Computed values

* tetragonal pentamolybdenum trisilicide [I4/mcm], DFT-r2SCAN optimised crystal structure: LAK specific Sharvin conductance, (001) plane 0.418 ×10¹⁵ S/m², specific Sharvin conductance, (100) plane 0.492 ×10¹⁵ S/m², specific Sharvin conductance, (110) plane 0.456 ×10¹⁵ S/m², specific Sharvin conductance, (101) plane 0.437 ×10¹⁵ S/m², specific Sharvin conductance, (111) plane 0.444 ×10¹⁵ S/m²
* orthorhombic Sc3RuC4 [Immm], crystal structure from r²SCAN, cell edges a, b, c in order of increasing length: LAK (remark: the lattice has imaginary phonons at 295 K in one or more functionals) specific Sharvin conductance, (111) plane 0.369 ×10¹⁵ S/m²
* cubic Ni2TiIn [Fm-3m], DFT-r2SCAN optimised crystal structure: HSE (remark: the lattice has imaginary phonons at 295 K in one or more functionals) specific Sharvin conductance, (001) plane 0.615 ×10¹⁵ S/m², specific Sharvin conductance, (110) plane 0.676 ×10¹⁵ S/m², specific Sharvin conductance, (111) plane 0.715 ×10¹⁵ S/m²
* orthorhombic LuNiSn [Pnma], structure optimized with r2SCAN, axes chosen so that c > a > b: r²SCAN specific Sharvin conductance, (001) plane 0.345 ×10¹⁵ S/m², specific Sharvin conductance, (100) plane 0.410 ×10¹⁵ S/m², specific Sharvin conductance, (010) plane 0.545 ×10¹⁵ S/m², specific Sharvin conductance, (110) plane 0.505 ×10¹⁵ S/m², specific Sharvin conductance, (101) plane 0.387 ×10¹⁵ S/m², specific Sharvin conductance, (011) plane 0.510 ×10¹⁵ S/m²
* Heusler Cu2ZrAl [Fm-3m]: r²SCAN (remark: not checked against measurements) specific Sharvin conductance, (001) plane 0.567 ×10¹⁵ S/m², specific Sharvin conductance, (110) plane 0.605 ×10¹⁵ S/m², specific Sharvin conductance, (111) plane 0.643 ×10¹⁵ S/m², ⟨G/A⟩ in the ballistic limit, averaged over all plane normals 0.610 ×10¹⁵ S/m²
* tetragonal YAu2 [I4/mmm]: LAK (remark: not checked against measurements) specific Sharvin conductance, (001) plane 0.511 ×10¹⁵ S/m², specific Sharvin conductance, (100) plane 0.438 ×10¹⁵ S/m², specific Sharvin conductance, (110) plane 0.451 ×10¹⁵ S/m², specific Sharvin conductance, (101) plane 0.463 ×10¹⁵ S/m², specific Sharvin conductance, (111) plane 0.462 ×10¹⁵ S/m², ⟨G/A⟩ in the ballistic limit, averaged over all plane normals 0.480 ×10¹⁵ S/m²
* cubic CaTl3 [Pm-3m], DFT-r2SCAN optimised crystal structure: r2SCAN + spin-orbit coupling specific Sharvin conductance, (001) plane 0.453 ×10¹⁵ S/m², specific Sharvin conductance, (110) plane 0.474 ×10¹⁵ S/m², specific Sharvin conductance, (111) plane 0.474 ×10¹⁵ S/m²
* rhombohedral trinickel diselenide [R32], DFT-r2SCAN optimised crystal structure: LAK specific Sharvin conductance, (0001) plane 0.396 ×10¹⁵ S/m², specific Sharvin conductance, (10-10) plane 0.430 ×10¹⁵ S/m², specific Sharvin conductance, (11-20) plane 0.427 ×10¹⁵ S/m², specific Sharvin conductance, (10-11) plane 0.431 ×10¹⁵ S/m²
* ScPtP [Pnma], r2SCAN structure, axes b < a < c: r²SCAN (remark: its Fermi surface is small, so slight doping could change this greatly) specific Sharvin conductance, (111) plane 0.0520 ×10¹⁵ S/m²
* ThCr2Si2-type ScCo2Si2: r2SCAN + spin-orbit coupling (remark: not checked against measurements) specific Sharvin conductance, (001) plane 0.627 ×10¹⁵ S/m², specific Sharvin conductance, (100) plane 0.457 ×10¹⁵ S/m², specific Sharvin conductance, (110) plane 0.442 ×10¹⁵ S/m², specific Sharvin conductance, (101) plane 0.483 ×10¹⁵ S/m², specific Sharvin conductance, (111) plane 0.466 ×10¹⁵ S/m², ⟨G/A⟩ in the ballistic limit, averaged over all plane normals 0.518 ×10¹⁵ S/m²
* Zr5Ni4Al [P4/m], r2SCAN structure: r²SCAN specific Sharvin conductance, (001) plane 0.463 ×10¹⁵ S/m², specific Sharvin conductance, (100) plane 0.300 ×10¹⁵ S/m², specific Sharvin conductance, (110) plane 0.305 ×10¹⁵ S/m², specific Sharvin conductance, (101) plane 0.446 ×10¹⁵ S/m², specific Sharvin conductance, (111) plane 0.432 ×10¹⁵ S/m²
* tetragonal CaNiGeH [P4/nmm], DFT-r2SCAN optimised crystal structure: r²SCAN specific Sharvin conductance, (001) plane 0.0667 ×10¹⁵ S/m², specific Sharvin conductance, (100) plane 0.612 ×10¹⁵ S/m², specific Sharvin conductance, (110) plane 0.589 ×10¹⁵ S/m², specific Sharvin conductance, (101) plane 0.555 ×10¹⁵ S/m², specific Sharvin conductance, (111) plane 0.560 ×10¹⁵ S/m²
* Ti2AlC MAX phase [P63/mmc], DFT-r2SCAN optimised crystal structure: HSE specific Sharvin conductance, (0001) plane 0.170 ×10¹⁵ S/m², specific Sharvin conductance, (10-10) plane 0.537 ×10¹⁵ S/m², specific Sharvin conductance, (11-20) plane 0.515 ×10¹⁵ S/m², specific Sharvin conductance, (10-11) plane 0.533 ×10¹⁵ S/m²
* YRhGa [Pnma], r2SCAN structure, axes b < a < c: r²SCAN specific Sharvin conductance, (111) plane 0.567 ×10¹⁵ S/m²
* AgBiO3 [R-3], r2SCAN structure: r²SCAN (remark: its Fermi surface is small, so slight doping could change this greatly) specific Sharvin conductance, (0001) plane 0.0436 ×10¹⁵ S/m², specific Sharvin conductance, (10-10) plane 0.0386 ×10¹⁵ S/m², specific Sharvin conductance, (11-20) plane 0.0386 ×10¹⁵ S/m², specific Sharvin conductance, (10-11) plane 0.0398 ×10¹⁵ S/m²
* rhombohedral Y3Pd4 [R-3], DFT-r2SCAN optimised crystal structure: r2SCAN + spin-orbit coupling specific Sharvin conductance, (0001) plane 0.316 ×10¹⁵ S/m², specific Sharvin conductance, (10-10) plane 0.281 ×10¹⁵ S/m², specific Sharvin conductance, (11-20) plane 0.282 ×10¹⁵ S/m², specific Sharvin conductance, (10-11) plane 0.306 ×10¹⁵ S/m²
* tetragonal Sc2MgGa2 [P4/mbm], DFT-r2SCAN optimised crystal structure: LAK specific Sharvin conductance, (001) plane 0.550 ×10¹⁵ S/m², specific Sharvin conductance, (100) plane 0.379 ×10¹⁵ S/m², specific Sharvin conductance, (110) plane 0.371 ×10¹⁵ S/m², specific Sharvin conductance, (101) plane 0.540 ×10¹⁵ S/m², specific Sharvin conductance, (111) plane 0.521 ×10¹⁵ S/m²
* cubic RbTe2O6 [Fd-3m], DFT-r2SCAN optimised crystal structure: r2SCAN + spin-orbit coupling (remark: its Fermi surface is small, so slight doping could change this greatly) specific Sharvin conductance, (001) plane 0.0457 ×10¹⁵ S/m², specific Sharvin conductance, (110) plane 0.0500 ×10¹⁵ S/m², specific Sharvin conductance, (111) plane 0.0515 ×10¹⁵ S/m²
* anyuiite (AuPb2), DFT-r2SCAN optimised crystal structure: GGA-PBEsol specific Sharvin conductance, (001) plane 0.463 ×10¹⁵ S/m², specific Sharvin conductance, (100) plane 0.496 ×10¹⁵ S/m², specific Sharvin conductance, (110) plane 0.515 ×10¹⁵ S/m², specific Sharvin conductance, (101) plane 0.475 ×10¹⁵ S/m², specific Sharvin conductance, (111) plane 0.493 ×10¹⁵ S/m²
* Heusler MgNi2Sn, DFT-r2SCAN optimised crystal structure: HSE specific Sharvin conductance, (001) plane 0.906 ×10¹⁵ S/m², specific Sharvin conductance, (110) plane 0.910 ×10¹⁵ S/m², specific Sharvin conductance, (111) plane 0.935 ×10¹⁵ S/m²
* Ba3Pt4Al4 [Cmcm], r2SCAN structure, axes b < a < c: LAK specific Sharvin conductance, (001) plane 0.283 ×10¹⁵ S/m², specific Sharvin conductance, (100) plane 0.269 ×10¹⁵ S/m², specific Sharvin conductance, (010) plane 0.218 ×10¹⁵ S/m², specific Sharvin conductance, (110) plane 0.248 ×10¹⁵ S/m², specific Sharvin conductance, (101) plane 0.283 ×10¹⁵ S/m², specific Sharvin conductance, (011) plane 0.254 ×10¹⁵ S/m²
* SrCd2 [Imma], r2SCAN structure, axes a < b < c: r2SCAN + spin-orbit coupling specific Sharvin conductance, (111) plane 0.359 ×10¹⁵ S/m²
* hexagonal CaZnSi [P63/mmc], DFT-r2SCAN optimised crystal structure: HSE (remark: its Fermi surface is small, so slight doping could change this greatly) specific Sharvin conductance, (0001) plane 0.0405 ×10¹⁵ S/m², specific Sharvin conductance, (10-10) plane 0.0409 ×10¹⁵ S/m², specific Sharvin conductance, (11-20) plane 0.0410 ×10¹⁵ S/m², specific Sharvin conductance, (10-11) plane 0.0416 ×10¹⁵ S/m²
* Mo5SiB2 [I4/mcm], r2SCAN structure: GGA-PBEsol specific Sharvin conductance, (001) plane 0.779 ×10¹⁵ S/m², specific Sharvin conductance, (100) plane 0.692 ×10¹⁵ S/m², specific Sharvin conductance, (110) plane 0.689 ×10¹⁵ S/m², specific Sharvin conductance, (101) plane 0.742 ×10¹⁵ S/m², specific Sharvin conductance, (111) plane 0.723 ×10¹⁵ S/m²